DFT results

| crystal | space group | system | method | remark | E_surf [J/m²] |
|---|---|---|---|---|---|
| AgCu2 | I4/mmm | (101) slab, film thickness 10.6 Å | BEEF-vdW | doubtful: it includes the strain energy of another functional's geometry | 1.11 |
| BaHOBr | Pnma | (010) slab, film thickness 4.3 Å | HSEsol+SOC | doubtful: it includes the strain energy of another functional's geometry | 0.30 |
| V11Mo | Immm | (001) surface, 12.6 Å film | DFT-LDA | doubtful: it includes the strain energy of another functional's geometry | 2.90 |
| VMoTaO6 | P-421m | (100) slab, film thickness 9.5 Å | DFT (PBEsol) | - | 1.42 |